Compound  System  Method  Remark  Reaction energy of the ligand's uptake [eV]
fluorinated α-Al₂O₃ (0001) surface with an F coverage of 10.2 nm⁻²  reaction Al(N2H4)* + N2H4(g) → Al(N2H4)2* at a top Al atom (originally bonded to 3 F and 3 O), 1.37 nm² supercell with the surface rebuilt  HSE06-D3(BJ)//r2SCAN+rVV10  not checked against measurements; a state may be metastable; the surface has many rebuilt forms, and lower ones may exist  -1.48
(1̄11) HfF₄ surface  reaction Hf(C2H5)3* + F* + Zn(C2H5)2(g) → Hf(C2H5)4* + ZnF(C2H5)(g) at a top Hf atom (originally bonded to 6 F), surface area of 1.78 nm² per cell  ωB97M-V//r2SCAN+rVV10  not checked against measurements  1.68
(111) CdF₂ surface  reaction Cd* + F* + CH3OH(g) → Cd(OCH3)* + HF(g) at a top Cd atom (originally bonded to 7 F), surface area of 1.50 nm² per cell  HSE06-D3(BJ)//r2SCAN+rVV10  not checked against measurements; a state may be metastable  0.24
(110) CuCl surface  reaction Cu(py)* + pyridine(g) → Cu(py)2* (py = pyridine) at a top Cu atom (originally bonded to 3 Cl), surface area of 1.60 nm² per cell  rev-vdW-DF2//r2SCAN+rVV10  not checked against measurements; the whole slab distorted, so it may not be the real surface  -0.87
sixfold-coordinated site on the α-AlF₃ (011̄2) surface  reaction Al(NMe2)2* + F* + HNMe2(g) → Al(NMe2)3* + HF(g) at a top Al atom (originally bonded to 6 F), surface area of 1.92 nm² per cell  ωB97M-V//r2SCAN+rVV10  not checked against measurements; a state may be metastable  1.16
fivefold site of ScF₃(100)  reaction Sc(CH3COO)* + F* + CH3COOH(g) → Sc(CH3COO)2* + HF(g) at a top Sc atom (originally bonded to 5 F), surface area of 1.62 nm² per cell  RPBE//r2SCAN+rVV10  not checked against measurements; a state may be metastable; includes a rearrangement of the surface  0.68
m-HfO₂(1̄11) fluorinated to 18.3 F per nm²  reaction HfH* + F* + SiH4(g) → HfH2* + SiH3F(g) at a top Hf atom (originally bonded to 6 F; already out on the surface, 6.3 Å from its lattice site), 1.31 nm² supercell with the surface rebuilt  r2SCAN+rVV10  not checked against measurements; includes a rearrangement of the surface; the surface has many rebuilt forms, and lower ones may exist; the surface is metastable, as it has a lower form  0.82
amorphous ZrF₄  reaction ZrBr* + F* + HBr(g) → ZrBr2* + HF(g) at a top Zr atom (originally bonded to 6 F), surface area of 1.39 nm² per cell  RPBE//r2SCAN+rVV10  not checked against measurements; one site of one small amorphous model  0.74
(001) SnF₄ surface  reaction SnBr3* + F* + SiBr4(g) → SnBr4* + SiFBr3(g) at a top Sn atom (originally bonded to 6 F), surface area of 1.65 nm² per cell  RPBE//r2SCAN+rVV10  not checked against measurements; a state may be metastable  -0.91
fluorinated (111) surface of cubic bixbyite Y₂O₃, 3.1 F atoms/nm²  reaction YI2* + F* + SiI4(g) → YI3* + SiFI3(g) at a top Y atom (originally bonded to 3 O and 3 F), surface area of 1.94 nm² per cell  rev-vdW-DF2//r2SCAN+rVV10  not checked against measurements; a state may be metastable  -0.07
pristine bixbyite In₂O₃(111) surface  reaction InCl3* + PMe3(g) → InCl3(PMe3)* at a top In atom (originally bonded to 5 O), surface area of 1.78 nm² per cell  r2SCAN+rVV10  not checked against measurements; a state may be metastable; the last uptake includes an O atom's return to its site  -1.12